DFT results

With mBJ, we obtain for a strontium-for-scandium substitution (Sr_Sc) in yttrium scandium indium nitride (YScInN₃) (P3m1) (1 of 4 replaced) a largest on-site spin moment of 0.151 μ_B.

With GGA-PBEsol, we obtain for the (112̄0) SrEuAsI surface (R3m) (slab thickness = 8.9 Å) a largest on-site spin moment of 6.675 μ_B.

With GGA-PBE, we obtain for the (112̄0) face of gold chromium sulfide (AuCrS₂) (R3̄m) (slab thickness = 5.3 Å) a largest on-site spin moment of 3.050 μ_B.

With GGA-PBE, we obtain for a nitrogen-for-oxygen substitution (N_O) in alpha-quartz SiO₂ (P3₂21) (1 of 18 replaced) (remark: doubtful) a largest on-site spin moment of 0.542 μ_B.

With GGA-PBEsol, we obtain for copper iron titanium oxide (CuFeTi₂O₆) (R3) a largest on-site spin moment of 3.601 μ_B.

With GGA-PBEsol, we obtain for an oxygen-for-fluorine substitution (O_F) in α-CsHF₂ (I4/mcm) (1 of 16 replaced) (remark: doubtful) a largest on-site spin moment of 0.717 μ_B.

With GGA-PBE, we obtain for the neutral oxygen vacancy (V_O) (site 3 of 3) in potassium lanthanum titanium oxide (KLaTi₂O₆) (Amm2) (calculated in a cell of 30 atoms) a largest on-site spin moment of 0.008 μ_B.

With GGA-PBE, we obtain for a nitrogen-for-oxygen substitution (N_O) (4-fold site) in monoclinic NbYO₄ (12.5% N doping) (remark: doubtful) a largest on-site spin moment of 0.468 μ_B.

Calculations on a 2D sheet of CrSiTe₃ with GGA-PBE yield a largest on-site spin moment of 3.080 μ_B.

Calculations on a 2D sheet of rhombohedral CrCl₃ (R3̄) (1 ML) with rVV10 yield a largest on-site spin moment of 2.639 μ_B.

With r²SCAN, we obtain for a film with its surfaces parallel to the (110) planes of hafnium vanadium oxide (HfVO₄) (thickness ≈ 7 Å, indexed as {100} in the underlying tetragonal cell) a largest on-site spin moment of 1.299 μ_B.

With r2SCAN+rVV10, we obtain for VPBr (P6₃mc) a largest on-site spin moment of 0.576 μ_B.

With mBJ, we obtain for the neutral hafnium vacancy (V_Hf) (site 2 of 2) in hafnium tin oxide (Hf₃SnO₈) (Immm) (calculated in a cell of 24 atoms) a largest on-site spin moment of 0.774 μ_B.

Calculations on Ca substituting for La in Sr2LaRuO6 (R-3) (1 in 4) with r2SCAN+D3(BJ) (remark: not the ground state) yield a largest on-site spin moment of 1.498 μ_B.

With r²SCAN, we obtain for the (010) surface of RbCuBr3 (Pbcn) (18.3 Å film) (remark: not the ground state) a largest on-site spin moment of 0.503 μ_B.

Calculations on nickel oxide (NiO) (R3̄m) with PW91 yield a largest on-site spin moment of 1.352 μ_B. As measured, NiO (R-3m) has an ordered moment of 1.8 μB (NaCl type, rhombohedrally distorted, for Ni).

Calculations on a 2D sheet of vanadium tin sulfide (VSnS₄) (P2/m) (2-layer slab) with HSE06 yield a largest on-site spin moment of 1.132 μ_B.

With r2SCAN+D3(BJ), we obtain for I substituting for S (next to 3 In) in InGaSSe (R3m) (1 in 8) a largest on-site spin moment of 0.080 μ_B.

Calculations on a (0001) film of Ag (about 14 Å thick, with Rh for the outermost Ag) with PW91 (remark: doubtful) yield a largest on-site spin moment of 0.672 μ_B.

With RPBE, we obtain for cesium silver titanium fluoride (Cs₂AgTiF₆) (Fm3̄m) a largest on-site spin moment of 0.905 μ_B.

With GGA-PBEsol, we obtain for the (010) face of sodium cobalt fluoride (NaCoF₄) (Cmmm) (slab thickness = 10.7 Å) a largest on-site spin moment of 2.940 μ_B.

With GGA-PBE, we obtain for the (11-20) surface of CdMnTe2 (P3m1) (4.5 Å film) (remark: not the ground state) a largest on-site spin moment of 4.696 μ_B.

Calculations on a copper-for-nickel substitution (Cu_Ni) in Mn-Fe-Ni compound MnFeNi₂ (P4/mmm) (25% Cu doping) with GGA-PBE yield a largest on-site spin moment of 3.326 μ_B.

Calculations on the (100) surface of Ba2Mn2OSe2F2 (I4/mmm) (8.5 Å film) with GGA-PBEsol (remark: doubtful) yield a largest on-site spin moment of 3.537 μ_B.